Calculated properties

trigonal Hf2YN3 (P-3m1), (11-20) surface, 6.5 Å slab
functional: PET-OMAD-S (machine-learned potential)
surface energy γ: 2.59 J/m²

hexagonal Fe6MnGe6 (P6/mmm), (10-11) surface, 7.5 Å slab
functional: MACE-MPA-0 (machine-learned potential)
surface energy γ: 1.27 J/m²

tetragonal BiBaS2F (P4/nmm), (101) surface, 11.8 Å slab
functional: DFT (r2SCAN)
surface energy γ: 0.51 J/m²

orthorhombic InNi2Zr2 (Cmmm), (110) surface, 11.3 Å slab
functional: r²SCAN+rVV10
surface energy γ: 2.27 J/m²

tetragonal AlGa4Co5 (P4/mmm), (110) surface, 4.0 Å slab
functional: DFT (PBEsol)
surface energy γ: 2.00 J/m²

WMo2Ru3 (P-6m2), (11-20) surface, 8.2 Å film
functional: r²SCAN+SOC
surface energy γ: 2.79 J/m²

Rb2ZrCl4Br2 (I4/m), (101) surface, 6.0 Å film
functional: DFT (LDA)
remark: doubtful: it includes the strain energy of another functional's geometry
surface energy γ: 0.15 J/m²

orthorhombic Cd2MgS3 (Cmc21), (010) surface, 7.1 Å slab
functional: r²SCAN+rVV10+SOC
remark: doubtful: it includes the strain energy of another functional's geometry
surface energy γ: 0.57 J/m²

rhombohedral LiF2H (R-3m), (10-10) surface, 5.2 Å slab
functional: vdW-DF2
surface energy γ: 0.59 J/m²

Ba6Mg2In (Fmmm), (100) surface, 6.1 Å film
functional: hybrid DFT (HSE06)
remark: doubtful: it includes the strain energy of another functional's geometry
surface energy γ: 0.35 J/m²

tetragonal PdPt4Fe (P4/mmm), (110) surface, 7.7 Å slab
functional: HISS
remark: doubtful: it includes the strain energy of another functional's geometry
surface energy γ: 1.91 J/m²

tetragonal Co2Ti2Y (I4/mmm), (100) surface, 4.1 Å slab
functional: DFT (LDA)
remark: doubtful: it includes the strain energy of another functional's geometry
surface energy γ: 2.07 J/m²